{"formula": "intermetallic Fe3Ga2", "case": "slab model of the (10-11) surface, about 8 Å thick, with Ru for the outermost Fe", "xc": "DFT-PBEsol", "E_vac − EF [eV]": 4.66}
{"formula": "intermetallic ScAg2Zn (110) surface", "sg": "Cmcm, No. 63", "case": "10.2 Å film", "xc": "DFT-PBEsol", "E_vac − EF [eV]": 3.75}
{"formula": "intermetallic NbRh5", "case": "slab model of the (100) surface, about 8 Å thick", "xc": "DFT-PBEsol", "E_vac − EF [eV]": 4.86}
{"formula": "SrLaAuGe (strontium lanthanum gold germanide)", "sg": "F-43m, No. 216", "case": "(110) surface plane, 10.6 Å film", "xc": "WC", "remark": "doubtful", "E_vac − EF [eV]": 2.34}
{"formula": "intermetallic CoNi (11-20) surface", "sg": "P-6m2, No. 187", "case": "3.7 Å film", "xc": "BEEF-vdW", "E_vac − EF [eV]": 4.76}
{"formula": "ScVB4 (scandium vanadium boride)", "case": "slab model of the (11-20) surface, about 8 Å thick, with Y for the outermost Sc", "xc": "MS1", "E_vac − EF [eV]": 3.65}
{"formula": "MnPdS2 (manganese palladium sulfide)", "sg": "R-3m, No. 166", "case": "(11-20) surface plane, 4.7 Å film", "xc": "DFT-PBEsol", "E_vac − EF [eV]": 5.16}
{"formula": "intermetallic AgCu3Au4Sn4 (010) surface", "sg": "C2/m, No. 12", "case": "6.5 Å film", "xc": "HISS", "remark": "doubtful: the k-mesh, or the interpolation on it, may be too coarse", "E_vac − EF [eV]": 4.52}